According to r²SCAN and r²SCAN+rVV10, In2Te2S (No. 44) (remark: signs depend on the cell's orientation) has a linear electrooptic coefficient r51 (electronic only) of 5.15 pm/V, a linear electrooptic coefficient r13 (electronic only) of 4.60 pm/V, a linear electrooptic coefficient r23 (electronic only) of -3.20 pm/V, a linear electrooptic coefficient r42 (electronic only) of -3.74 pm/V and a linear electrooptic coefficient r33 (electronic only) of 2.18 pm/V.

According to r²SCAN, NiKIO6 (No. 149) (remark: signs depend on the cell's orientation) has a linear electrooptic coefficient r22 (electronic only) of -1.76 pm/V and a linear electrooptic coefficient r41 (electronic only) of 0.00 pm/V.

At the r²SCAN level, V2ZrCaO8 (No. 119) (remark: signs depend on the cell's orientation) shows a linear electrooptic coefficient r13 (electronic only) of 0.85 pm/V and a linear electrooptic coefficient r51 (electronic only) of 0.69 pm/V.

At the r²SCAN level, ZnSrB2O5 (No. 5) (remark: signs depend on the cell's orientation) shows a linear electrooptic coefficient r41 (electronic only) of 0.51 pm/V, a linear electrooptic coefficient r52 (electronic only) of 0.52 pm/V, a linear electrooptic coefficient r12 (electronic only) of -0.62 pm/V, a linear electrooptic coefficient r32 (electronic only) of -0.37 pm/V, a linear electrooptic coefficient r63 (electronic only) of 0.47 pm/V and a linear electrooptic coefficient r61 (electronic only) of -0.62 pm/V.

According to r²SCAN, ZnMg3S4 (No. 215) (remark: signs depend on the cell's orientation) has a linear electrooptic coefficient r41 (electronic only) of -0.55 pm/V.

According to r²SCAN, RbCO2N5 (No. 9) (remark: signs depend on the cell's orientation) has a linear electrooptic coefficient r11 (electronic only) of -1.23 pm/V, a linear electrooptic coefficient r23 (electronic only) of 1.12 pm/V, a linear electrooptic coefficient r31 (electronic only) of 0.96 pm/V, a linear electrooptic coefficient r42 (electronic only) of 1.16 pm/V, a linear electrooptic coefficient r21 (electronic only) of 0.82 pm/V and a linear electrooptic coefficient r51 (electronic only) of -0.24 pm/V.

According to r²SCAN, VRhSn (F-43m) (remark: signs depend on the cell's orientation) has a linear electrooptic coefficient r41 (electronic only) of -1.47 pm/V.

At the r²SCAN and r²SCAN+rVV10 level, Bi5AgS8 (No. 216) (remark: signs depend on the cell's orientation) shows a linear electrooptic coefficient r41 (electronic only) of -1.52 pm/V.

At the r²SCAN and r²SCAN+rVV10 level, defect chalcopyrite In2ZnSe4 (remark: signs depend on the cell's orientation) shows a linear electrooptic coefficient r63 (electronic only) of 3.33 pm/V, a linear electrooptic coefficient r41 (electronic only) of 3.35 pm/V, a linear electrooptic coefficient r51 (electronic only) of 0.02 pm/V and a linear electrooptic coefficient r13 (electronic only) of 0.02 pm/V.

At the r²SCAN level, quartz (SiO2) (No. 154) (remark: signs depend on the cell's orientation) shows a linear electrooptic coefficient r11 (electronic only) of -0.24 pm/V and a linear electrooptic coefficient r41 (electronic only) of 0.00 pm/V.

According to r²SCAN, TaCsB2O6 (No. 31) (remark: signs depend on the cell's orientation) has a linear electrooptic coefficient r33 (electronic only) of -0.24 pm/V, a linear electrooptic coefficient r13 (electronic only) of -0.08 pm/V, a linear electrooptic coefficient r51 (electronic only) of -0.08 pm/V, a linear electrooptic coefficient r42 (electronic only) of 0.07 pm/V and a linear electrooptic coefficient r23 (electronic only) of 0.07 pm/V.

At the r²SCAN and r²SCAN+rVV10 level, Au2CaF12 (No. 5) (remark: signs depend on the cell's orientation) shows a linear electrooptic coefficient r61 (electronic only) of -0.05 pm/V, a linear electrooptic coefficient r32 (electronic only) of -0.04 pm/V, a linear electrooptic coefficient r43 (electronic only) of -0.04 pm/V, a linear electrooptic coefficient r52 (electronic only) of -0.03 pm/V, a linear electrooptic coefficient r22 (electronic only) of 0.08 pm/V and a linear electrooptic coefficient r12 (electronic only) of -0.05 pm/V.

According to r²SCAN, Zn3GaAlSe6 (R3) (remark: signs depend on the cell's orientation) has a linear electrooptic coefficient r33 (electronic only) of -3.18 pm/V, a linear electrooptic coefficient r51 (electronic only) of 0.88 pm/V, a linear electrooptic coefficient r13 (electronic only) of 0.90 pm/V, a linear electrooptic coefficient r22 (electronic only) of -0.28 pm/V, a linear electrooptic coefficient r41 (electronic only) of 0.00 pm/V and a linear electrooptic coefficient r11 (electronic only) of -0.18 pm/V.

At the r²SCAN and r²SCAN+rVV10 level, BaBS3 (No. 1) (remark: signs depend on the cell's orientation) shows a linear electrooptic coefficient r22 (electronic only) of 1.62 pm/V, a linear electrooptic coefficient r52 (electronic only) of 0.45 pm/V, a linear electrooptic coefficient r42 (electronic only) of 0.73 pm/V, a linear electrooptic coefficient r62 (electronic only) of 0.90 pm/V, a linear electrooptic coefficient r12 (electronic only) of -0.72 pm/V and a linear electrooptic coefficient r43 (electronic only) of -0.47 pm/V.

According to r²SCAN and r²SCAN+rVV10, VTl3Se4 (No. 217) (remark: signs depend on the cell's orientation) has a linear electrooptic coefficient r41 (electronic only) of -1.33 pm/V.

According to r²SCAN and r²SCAN+rVV10, AlCdSbSe (No. 160) (remark: signs depend on the cell's orientation) has a linear electrooptic coefficient r51 (electronic only) of -2.56 pm/V, a linear electrooptic coefficient r22 (electronic only) of -2.77 pm/V, a linear electrooptic coefficient r13 (electronic only) of -2.58 pm/V and a linear electrooptic coefficient r33 (electronic only) of 2.36 pm/V.

According to r²SCAN and r²SCAN+rVV10, InAlAs2 (R3m) (remark: signs depend on the cell's orientation) has a linear electrooptic coefficient r33 (electronic only) of -3.42 pm/V, a linear electrooptic coefficient r22 (electronic only) of 1.91 pm/V, a linear electrooptic coefficient r51 (electronic only) of 0.92 pm/V and a linear electrooptic coefficient r13 (electronic only) of 0.93 pm/V.

According to r²SCAN, WScN3 (No. 161) (remark: signs depend on the cell's orientation) has a linear electrooptic coefficient r33 (electronic only) of 4.69 pm/V, a linear electrooptic coefficient r51 (electronic only) of 0.38 pm/V, a linear electrooptic coefficient r13 (electronic only) of 0.27 pm/V and a linear electrooptic coefficient r22 (electronic only) of -0.50 pm/V.

According to r²SCAN, TiZr3Pb4O12 (No. 8) (remark: signs depend on the cell's orientation) has a linear electrooptic coefficient r11 (electronic only) of 0.89 pm/V, a linear electrooptic coefficient r42 (electronic only) of -0.71 pm/V, a linear electrooptic coefficient r23 (electronic only) of -0.69 pm/V, a linear electrooptic coefficient r33 (electronic only) of -0.08 pm/V, a linear electrooptic coefficient r62 (electronic only) of -0.09 pm/V and a linear electrooptic coefficient r53 (electronic only) of 0.35 pm/V.

According to r²SCAN, TiZrPb2O6 (No. 99) (remark: signs depend on the cell's orientation) has a linear electrooptic coefficient r51 (electronic only) of 1.38 pm/V, a linear electrooptic coefficient r13 (electronic only) of 1.30 pm/V and a linear electrooptic coefficient r33 (electronic only) of -0.06 pm/V.

According to r²SCAN and r²SCAN+rVV10, ZnMg2Te3 (No. 9) (remark: signs depend on the cell's orientation) has a linear electrooptic coefficient r33 (electronic only) of 2.79 pm/V, a linear electrooptic coefficient r62 (electronic only) of 1.89 pm/V, a linear electrooptic coefficient r11 (electronic only) of -1.88 pm/V, a linear electrooptic coefficient r21 (electronic only) of 1.90 pm/V, a linear electrooptic coefficient r42 (electronic only) of -1.37 pm/V and a linear electrooptic coefficient r23 (electronic only) of -1.39 pm/V.

According to r²SCAN and r²SCAN+rVV10, MgCaBaP2 (No. 36) (remark: signs depend on the cell's orientation) has a linear electrooptic coefficient r33 (electronic only) of 2.52 pm/V, a linear electrooptic coefficient r42 (electronic only) of -0.06 pm/V, a linear electrooptic coefficient r23 (electronic only) of -0.06 pm/V, a linear electrooptic coefficient r13 (electronic only) of 0.29 pm/V and a linear electrooptic coefficient r51 (electronic only) of 0.30 pm/V.

At the r²SCAN level, AgBiMo2O8 (I-4) (remark: signs depend on the cell's orientation) shows a linear electrooptic coefficient r51 (electronic only) of 1.03 pm/V, a linear electrooptic coefficient r63 (electronic only) of -0.38 pm/V, a linear electrooptic coefficient r41 (electronic only) of -0.42 pm/V and a linear electrooptic coefficient r13 (electronic only) of 0.94 pm/V.

According to r²SCAN, CdZnS2 (Pmc21) (remark: signs depend on the cell's orientation) has a linear electrooptic coefficient r33 (electronic only) of -1.83 pm/V, a linear electrooptic coefficient r23 (electronic only) of 0.89 pm/V, a linear electrooptic coefficient r42 (electronic only) of 0.88 pm/V, a linear electrooptic coefficient r51 (electronic only) of 0.65 pm/V and a linear electrooptic coefficient r13 (electronic only) of 0.68 pm/V.